Calculated properties

compound, space group, theory, remark, excess enthalpy over a mechanical mixture of P63/mmc BiNi and P63/mmc SbNi [meV atom⁻¹]
Bi5SbNi6, "R32, rhombohedral", GGA-PBE, doubtful: it includes the strain energy of another functional's geometry, 2.741